formula	symmetry	functional	modulus of rigidity (Hill average) [GPa]	Young's modulus (Voigt–Reuss–Hill average) [GPa]	Hill-averaged Poisson ratio	Vickers hardness predicted by an empirical model [GPa]	polycrystalline longitudinal sound velocity [km/s]	polycrystalline shear wave velocity [km/s]
In2BSb3	Imm2	PET-OMat-S (machine-learned potential)	26.12	66.45	0.272	3.945	3.826	2.142